DFT results

KNaSnF6 (P312, No. 149), on the lattice of KNaTiF6 by r²SCAN => lowest Γ-point phonon frequency excluding acoustic modes (imaginary reported as negative) 46.09 cm⁻¹, average ε∞ 1.856, long-wavelength refractive index n∞ averaged over polarisation directions 1.362, ne − no -0.013
Sr2LaNi (P4mm, No. 99) by LDA => E_f -0.01 eV/atom
SnI2 (P3m1) by LDA (remark: without LO-TO splitting) => highest optical phonon frequency at Γ 156 cm⁻¹
Zr2CB (P4mm, No. 99) by vdW-DF-cx (remark: doubtful: it includes the strain energy of another functional's geometry) => E_f -0.70 eV/atom